dissociation of gaseous WF$_{4}$(OH) into WF$_{4}$ and OH / CCSD(T)//ωB97X-D3(BJ) (remark: not checked against measurements) / BDE(0 K): 3.90 eV